DFT results

AlNbO4 [Cmmm], +2% biaxial strain in (100), no Poisson relaxation by GGA-PBEsol => ΔE vs. the undeformed cell 14.36 meV atom⁻¹, average in-plane stress (tensile positive) 10.77 GPa
pyrite-type SiN2, uniaxial [110] strain of +1.5%, laterally clamped by r2SCAN+D3(BJ) => ΔE vs. the undeformed cell 4.335 meV atom⁻¹, uniaxial tensile stress (negative in compression) 12.60 GPa
paramontroseite VO2 [Pnma], biaxially strained by +1.2% in the (010) plane by SevenNet-0 (machine-learned potential) => ΔE vs. the undeformed cell 1.162 meV atom⁻¹, average in-plane stress (tensile positive) 1.055 GPa
MgBe2SeS2 [Cc], uniaxial [001] strain of +2.4% by SG4 => ΔE vs. the undeformed cell 2.890 meV atom⁻¹, uniaxial tensile stress (negative in compression) 2.252 GPa
LaCuO2 [P63/mmc], +1% biaxial strain in the (0001) plane, other dimensions held by AM05 => ΔE vs. the undeformed cell 2.647 meV atom⁻¹, average in-plane stress (tensile positive) 2.273 GPa
TaV2SiC4 [P3m1], biaxially strained by -1% in the (10-10) plane by PET-OMat-S (machine-learned potential) => ΔE vs. the undeformed cell 2.303 meV atom⁻¹, average in-plane stress (tensile positive) -3.149 GPa
BeCdSe2 [Cm], -2.25% biaxial strain in (010), no Poisson relaxation by mBEEF => ΔE vs. the undeformed cell 12.14 meV atom⁻¹, average in-plane stress (tensile positive) -3.783 GPa
Zn2Si2PAs3 [C2], +3% biaxial strain in (001), no Poisson relaxation by LDA => ΔE vs. the undeformed cell 20.89 meV atom⁻¹, average in-plane stress (tensile positive) 5.332 GPa
MgZn4Se5 [I-4m2], -4.5% biaxial strain in the (001) plane by PET-MAD-S 1.6 (machine-learned potential) => ΔE vs. the undeformed cell 24.16 meV atom⁻¹, average in-plane stress (tensile positive) -3.843 GPa
polar orthorhombic HfO2 [Pca21], uniaxial [100] strain of +0.5% by GGA-PBEsol => ΔE vs. the undeformed cell 0.274 meV atom⁻¹, uniaxial tensile stress (negative in compression) 1.590 GPa
MgBi2O6 [P42/mnm], biaxially strained by -0.5% in the (001) plane by r2SCAN+SOC => ΔE vs. the undeformed cell 0.445 meV atom⁻¹, average in-plane stress (tensile positive) -1.122 GPa
L10 AuCu, uniaxial [001] strain of -0.8% by PET-OMat-S (machine-learned potential) => ΔE vs. the undeformed cell 0.055 meV atom⁻¹, uniaxial tensile stress (negative in compression) -0.151 GPa
Cu3Au-type Ni3In, uniaxial [001] strain of -1.2% by MACE-MPA-0 (machine-learned potential) => ΔE vs. the undeformed cell 0.718 meV atom⁻¹, uniaxial tensile stress (negative in compression) -1.431 GPa
Mg2HgZn2Te5 [R3m], shear strain of +4.5% between the [0001] and [11-20] directions by GGA-PBEsol => ΔE vs. the undeformed cell 2.426 meV atom⁻¹, shear stress 0.552 GPa
L12 VPd3, uniaxial [111] strain of +1.5% by HISS (remark: not the ground state; doubtful) => ΔE vs. the undeformed cell 2.131 meV atom⁻¹, uniaxial tensile stress (negative in compression) 2.908 GPa
alpha-SnS [Pnma], +1% biaxial strain in the (100) plane by r²SCAN => ΔE vs. the undeformed cell 1.067 meV atom⁻¹, average in-plane stress (tensile positive) 0.695 GPa
4H-ZnS, uniaxial [11-20] strain of +2.4%, laterally clamped by PET-OMat-S (machine-learned potential) => ΔE vs. the undeformed cell 4.248 meV atom⁻¹, uniaxial tensile stress (negative in compression) 2.721 GPa
Mg4STe3 [Cm], -1% biaxial strain in the (001) plane by PBEsol+D3(BJ) => ΔE vs. the undeformed cell 0.821 meV atom⁻¹, average in-plane stress (tensile positive) -0.445 GPa
Ge5SSe2Te2 [R3m], -1% biaxial strain in the (0001) plane by PET-OMat-S (machine-learned potential) => ΔE vs. the undeformed cell 0.980 meV atom⁻¹, average in-plane stress (tensile positive) -0.626 GPa
ordered In0.5Ga0.5N [R3m], +2% biaxial strain in (0001), no Poisson relaxation by r²SCAN => ΔE vs. the undeformed cell 11.68 meV atom⁻¹, average in-plane stress (tensile positive) 6.865 GPa
SrZnOTe [P63mc], +1.5% biaxial strain in the (10-10) plane, other dimensions held by r²SCAN => ΔE vs. the undeformed cell 3.640 meV atom⁻¹, average in-plane stress (tensile positive) 1.597 GPa
AgZnAsO4 [I-4], biaxially strained by -0.75% in the (001) plane by MACE-MPA-0 (machine-learned potential) => ΔE vs. the undeformed cell 0.415 meV atom⁻¹, average in-plane stress (tensile positive) -0.564 GPa
A15 V3Au [Pm-3n], +2.4% biaxial strain in the (001) plane by LDA => ΔE vs. the undeformed cell 20.56 meV atom⁻¹, average in-plane stress (tensile positive) 9.601 GPa
K2TlTaSe4 [I-42m], -3.6% biaxial strain in (001), no Poisson relaxation by PET-OMat-S (machine-learned potential) => ΔE vs. the undeformed cell 10.81 meV atom⁻¹, average in-plane stress (tensile positive) -1.571 GPa